{"formula": "Ti3Cr2N5", "sg": "C2/m", "xc": "DFT-r2SCAN", "energy of formation [eV/atom]": -1.5}
{"formula": "Rh3Se8", "sg": "R-3", "xc": "DFT-PBEsol", "energy of formation [eV/atom]": -0.4}
{"formula": "tetragonal ordered SrHf₀.₅Zr₀.₅O₃", "sg": "P4/mcc, no. 124", "xc": "DFT (LDA)", "remark": "doubtful: it includes the strain energy of another functional's geometry", "energy of formation [eV/atom]": -3.7}
{"formula": "monoclinic ScNbS₂Se₂", "sg": "C2/m, no. 12", "xc": "PBE+D3(BJ)", "energy of formation [eV/atom]": -1.2}
{"formula": "monoclinic MgSn₄Se₃Te₂", "sg": "Cm, no. 8", "xc": "DFT-PBE", "energy of formation [eV/atom]": -0.5}
{"formula": "rhombohedral MgSnO₃", "sg": "R32, no. 155", "xc": "PBE+D3(BJ)", "energy of formation [eV/atom]": -2.1}
{"formula": "tetragonal Li₃In", "sg": "I4/mmm, no. 139", "xc": "vdW-DF-cx", "remark": "doubtful: it includes the strain energy of another functional's geometry", "energy of formation [eV/atom]": -0.2}
{"formula": "monoclinic ordered CaHf₀.₇₅Zr₀.₂₅S₃", "sg": "Pm, no. 6", "xc": "DFT-r2SCAN", "remark": "doubtful: it includes the strain energy of another functional's geometry", "energy of formation [eV/atom]": -2.0}
{"formula": "orthorhombic Fe₃NiB₂", "sg": "Fmm2, no. 42", "xc": "revPBE", "remark": "doubtful: it includes the strain energy of another functional's geometry", "energy of formation [eV/atom]": -0.2}
{"formula": "In5GaAsP2Sb3", "sg": "Pm", "xc": "DFT-PBEsol", "energy of formation [eV/atom]": -0.1}
{"formula": "D022 TaAl3", "sg": "I4/mmm", "xc": "PET-MAD-S 1.6 (machine-learned potential)", "energy of formation [eV/atom]": -0.4, "measured": "formation enthalpy -95.3 kJ/mol (298 K, Knudsen effusion mass spectrometry)"}
{"formula": "monoclinic ordered Al₀.₇₅Ga₀.₂₅As", "sg": "Cm, no. 8", "xc": "DFT (LDA)", "energy of formation [eV/atom]": -0.4}
{"formula": "trigonal Ag₅In₃", "sg": "P3̄m1, no. 164", "xc": "DFT-PBE", "energy of formation [eV/atom]": 0.1}
{"formula": "monoclinic Hf₂TiSi₃O₁₂", "sg": "P2, no. 3", "xc": "DFT-PBEsol", "energy of formation [eV/atom]": -3.1}
{"formula": "vacancy-ordered double perovskite Cs₂SnCl₆", "xc": "PBE+D3", "remark": "doubtful: it includes the strain energy of another functional's geometry", "energy of formation [eV/atom]": -1.7}
{"formula": "α-SnO", "xc": "PBE+D3", "remark": "doubtful: it includes the strain energy of another functional's geometry", "energy of formation [eV/atom]": -1.2, "measured": "formation enthalpy -280.7 kJ/mol (298 K)"}
{"formula": "rhombohedral ordered InAl₀.₅Ga₀.₅O₃", "sg": "R3, no. 146", "xc": "DFT-PBE", "remark": "doubtful: it includes the strain energy of another functional's geometry", "energy of formation [eV/atom]": -1.9}
{"formula": "rutile MgF₂", "sg": "P4₂/mnm, no. 136", "xc": "DFT-PBE", "remark": "doubtful: it includes the strain energy of another functional's geometry", "energy of formation [eV/atom]": -3.5, "measured": "formation enthalpy -1113.7 kJ/mol (298 K)"}
{"formula": "orthorhombic FeMoAs₂", "sg": "Pmn2₁, no. 31", "xc": "DFT-r2SCAN", "remark": "doubtful: it includes the strain energy of another functional's geometry", "energy of formation [eV/atom]": -0.2}
{"formula": "orthorhombic ordered W₀.₅Mo₀.₅N", "sg": "Imm2, no. 44", "xc": "SevenNet-l3i5 (machine-learned potential)", "energy of formation [eV/atom]": -0.2}
{"formula": "MgAgAs-type HfNiSn", "xc": "LAK", "remark": "doubtful: it includes the strain energy of another functional's geometry", "energy of formation [eV/atom]": -0.5}
{"formula": "trigonal ordered In₀.₇₅Ga₀.₂₅Te₀.₂₅Se₀.₇₅", "sg": "P3m1, no. 156", "xc": "PBE+D3(BJ)", "energy of formation [eV/atom]": -0.4}
{"formula": "TaWN2", "sg": "P3m1", "xc": "DFT-PBEsol", "energy of formation [eV/atom]": -0.5}
{"formula": "WReS3Te", "sg": "P21/m", "xc": "DFT (LDA)", "remark": "doubtful: it includes the strain energy of another functional's geometry", "energy of formation [eV/atom]": -0.5}